- low-density a-InGaZnO$_{4}$ model with ρ = 4.75 g·cm⁻³, O atom (neighbours Ga at 1.85 Å (which has 4 O), Zn at 2.01 Å (3 O), In at 2.06 Å (4 O)), pristine structure from quench run 2, 1 eV line broadening, absolute energy scale set by the measured peak of ZnO: r²SCAN with half a core hole (remark: such values missed their lab check; a learned potential made the glass) onset of the O K-edge absorption (where the cross-section reaches 0.25 Mb) 531.56 eV, centroid of the O K-edge absorption (over 528 to 548 eV) 538.64 eV, peak energy of the O K-edge absorption (1st of 2 peaks) 535.1 eV, peak energy of the O K-edge absorption (2nd of 2 peaks) 537.5 eV
- HfZrO4 [Pc], F on O's site next to Si on Hf's site, an ordered alloy, in its lowest form at each charge: HSE06 (remark: not checked against measurements) relaxation volume (charge -1, Fermi level at the valence band top) 7.6 Å³, relaxation volume (charge -1, Fermi level at the conduction band bottom) 5.8 Å³, slope of the formation energy with tensile biaxial strain in the (001) plane (charge -1, Fermi level at the valence band top) -234 meV/%, slope of the formation energy with tensile strain under uniaxial stress along [100] (charge -1, Fermi level at the valence band top) -63 meV/%
- baddeleyite-type HfO$_{2}$, Ir interstitial, μ$_{tot}$(q = 0) = 1 μB, μ$_{tot}$(q = -1) = 0 μB, q = 0 in a metastable atomic configuration: HSE06 (remark: one charge is never the lowest (negative U); such values missed their lab check) emission width at 0 K (electron capture at charge 0) 0.52 eV
- amorphous oxide with a metal composition of In:Ga:Zn = 1:1:2, O atom (of a hydroxyl; neighbours Zn at 1.97 Å (which has 4 O), In at 2.13 Å (6 O); H at 0.986 Å; 0.99 Å from the defect) at interstitial H (charge +1; as a hydroxyl; nearest metals Zn at 2.6 Å, In at 2.6 Å, In at 2.8 Å, Zn at 2.8 Å and Ga at 3.0 Å): r2SCAN (remark: not checked against measurements; a learned potential made the glass; without the cell's charged background, about 0.2 eV higher per unit of positive charge; with the core hole its sign may differ) initial-state O 1s binding-energy shift (relative to its element's mean in the defect-free film) 0.41 eV, initial-state O 1s binding-energy shift (relative to the same atom without the defect) 0.62 eV